Calculated properties

Crystal & Symmetry & System & Theory & Remark & Result \\
\hline
A15 Cr$_3$Ge & - & - & PBEsol & - & N(E) within ~0.4 eV of E$_F$ 0.744 states/eV per atom \\
ZrPt$_3$Si$_4$ & Pm & neutral v$_{\mathrm{Zr}}$, 32-atom supercell & r2SCAN & - & N(E) within ~0.4 eV of E$_F$ 0.390 states/eV per atom \\
Ta$_2$ZnS$_4$ & P$\bar{3}$m1 & Ni$_{\mathrm{Zn}}$, 1/4 substitution & vdW-DF & doubtful & N(E) within ~0.4 eV of E$_F$ 0.219 states/eV per atom; spin polarisation in the vicinity of the Fermi level -24.51 % \\
Si2GeSn & P3m1 & neutral Sn-on-Si antisite (next to 3 Ge and 1 Si), 32-atom cell & LDA & - & N(E) within ~0.4 eV of E$_F$ 0.098 states/eV per atom \\
TiCrB$_4$ & P6/mmm & Hf$_{\mathrm{Ti}}$, 1/4 substitution & r2SCAN & - & N(E) within ~0.4 eV of E$_F$ 0.310 states/eV per atom; spin polarisation in the vicinity of the Fermi level 60.13 %; net spin magnetization integrated over the cell 8.191 μB; maximum atom-resolved spin moment 2.296 μB \\
AuCuSnBi & Pmm2 & Pb$_{\mathrm{Sn}}$ (next to 4 Au and 2 Cu), Pb doping level: 25% & LAK & - & N(E) within ~0.4 eV of E$_F$ 0.403 states/eV per atom \\
NbMoB4 & P6/mmm & Hf substituting for Nb, 1 in 4 & PBEsol & - & N(E) within ~0.4 eV of E$_F$ 0.375 states/eV per atom \\
Nb$_4$C$_3$Si & P6$_3$/mmc & Sb$_{\mathrm{Si}}$, Sb doping level: 16.7% & LDA & - & N(E) within ~0.4 eV of E$_F$ 0.424 states/eV per atom \\
L12 NiPt3 & Pm-3m & - & PBEsol & - & N(E) within ~0.4 eV of E$_F$ 1.451 states/eV per atom; spin polarisation in the vicinity of the Fermi level -28.71 %; maximum atom-resolved spin moment 0.687 μB \\
α-Sn & Fd$\bar{3}$m & neutral v$_{\mathrm{Sn}}$, 32-atom supercell & PBE & - & N(E) within ~0.4 eV of E$_F$ 0.352 states/eV per atom \\
L12 LaSn$_3$ & - & Sr$_{\mathrm{La}}$, 1/8 substitution & r2SCAN & - & N(E) within ~0.4 eV of E$_F$ 0.520 states/eV per atom \\
ZrTiSe$_4$ & - & isolated sheet & GFN1-xTB (tight binding) & doubtful: the average over energy may be far from the value at the Fermi level itself, and can even change the other way & N(E) within ~0.4 eV of E$_F$ 0.927 states/eV per atom \\
Ru2ZnGe & P4/mmm & - & PBEsol & - & N(E) within ~0.4 eV of E$_F$ 0.868 states/eV per atom \\
GeSb$_2$Te$_4$ & R$\bar{3}$m & Al$_{\mathrm{Ge}}$, 1/4 substitution & rev-vdW-DF2 & - & N(E) within ~0.4 eV of E$_F$ 0.425 states/eV per atom \\
CoIr & P4/nmm & Mn$_{\mathrm{Ir}}$ (next to 4 Co and 8 Ir), Mn doping level: 6.25% & PBE & - & N(E) within ~0.4 eV of E$_F$ 1.195 states/eV per atom; spin polarisation in the vicinity of the Fermi level -31.63 %; net spin magnetization integrated over the cell 30.31 μB; maximum atom-resolved spin moment 3.145 μB \\
In$_2$NP & P3m1 & neutral N$_{\mathrm{i}}$, 36-atom supercell & r2SCAN & - & N(E) within ~0.4 eV of E$_F$ 0.204 states/eV per atom \\
PbSi$_5$ & P3m1 & Sb$_{\mathrm{Pb}}$, 1/4 substitution & PBEsol & - & N(E) within ~0.4 eV of E$_F$ 0.184 states/eV per atom \\
Co2ZrSi2 & I4/mmm & neutral Co vacancy, 25-atom cell & PBEsol & - & N(E) within ~0.4 eV of E$_F$ 0.579 states/eV per atom \\
Nb$_5$SiC$_6$ & P31m & - & PBE & doubtful & N(E) within ~0.4 eV of E$_F$ 0.393 states/eV per atom \\
CoAl$_5$ & P2/m & neutral v$_{\mathrm{Al}}$ (next to 10 Al and 2 Co), 36-atom supercell & PBEsol & - & N(E) within ~0.4 eV of E$_F$ 0.438 states/eV per atom \\
Hf$_2$S$_2$TeSe & P3m1 & neutral Se$_{\mathrm{Te}}$ (site 1 of 2), 36-atom supercell & optB88-vdW & doubtful & N(E) within ~0.4 eV of E$_F$ 0.122 states/eV per atom \\
NiSi2 & Fm-3m & Cu substituting for Ni, 12.5% Cu & PBE & - & N(E) within ~0.4 eV of E$_F$ 0.307 states/eV per atom \\
IrNi$_3$Si$_4$ & Pm & neutral Ir$_{\mathrm{i}}$, 32-atom supercell & PBE & - & N(E) within ~0.4 eV of E$_F$ 0.292 states/eV per atom \\
Ti$_3$HfCN$_3$ & R3m & neutral v$_{\mathrm{Hf}}$, 32-atom supercell & optB88-vdW & - & N(E) within ~0.4 eV of E$_F$ 0.333 states/eV per atom \\
ZnAsS & Pnma & - & LDA & - & N(E) within ~0.4 eV of E$_F$ 0.195 states/eV per atom \\
HfTaSe$_3$Te & Pm & S$_{\mathrm{Se}}$ (site 4 of 6), 1/12 substitution & r²SCAN+D3(BJ) & - & N(E) within ~0.4 eV of E$_F$ 0.398 states/eV per atom \\
NiAs-type NiTe & P63/mmc & (11-20) surface, 7.9 Å film & PBE & - & N(E) within ~0.4 eV of E$_F$ 0.687 states/eV per atom \\
LaMn2Ge2 & I4/mmm & In substituting for Ge, 1 in 10 & PBE & - & N(E) within ~0.4 eV of E$_F$ 0.698 states/eV per atom; spin polarisation in the vicinity of the Fermi level -23.84 %; net spin magnetization integrated over the cell 21.29 μB; maximum atom-resolved spin moment 2.615 μB \\
ScCo$_3$B$_2$ & P6/mmm & C$_{\mathrm{B}}$, C doping level: 16.7% & PBE & - & N(E) within ~0.4 eV of E$_F$ 0.538 states/eV per atom \\
VTiCN & R3m & O$_{\mathrm{N}}$, O doping level: 25% & r²SCAN+rVV10 & - & N(E) within ~0.4 eV of E$_F$ 0.338 states/eV per atom \\
tetragonal WSi$_2$ & I4/mmm & As$_{\mathrm{Si}}$, 1/18 substitution & PBE & - & N(E) within ~0.4 eV of E$_F$ 0.163 states/eV per atom \\
TiVO$_4$ & Pc & - & r²SCAN+D3(BJ)-ATM & - & N(E) within ~0.4 eV of E$_F$ 0.256 states/eV per atom; spin polarisation in the vicinity of the Fermi level 99.68 %; maximum atom-resolved spin moment 0.808 μB \\